Simulation summary

Compound & Symmetry & Theory & Formation energy [eV/atom] \\
\hline
CaPdZn2Ge & Imm2 & DFT-r2SCAN & -0.50 \\